DFT results

Hf1 O4 Zr1 in Pc, No. 7, Ti–Mg complex (Ti_Hf–Mg_Hf), polar orthorhombic phase, Hf and Zr in alternate (001) planes, charge 0, atom: O with 1 O at 1.50 Å, 1 Mg at 2.03 Å and 2 Zr at 2.34 to 2.36 Å, 2.0 Å from the defect
functional: PBEsol ΔSCF on r2SCAN geometries
remark: such values missed their lab check; less sure, as charge may have moved towards the hole
O 1s binding energy shift with respect to the corresponding site in the pristine bulk: 1.95 eV
O 1s XPS chemical shift vs. the mean of all oxygen sites in the defect-free crystal: 2.17 eV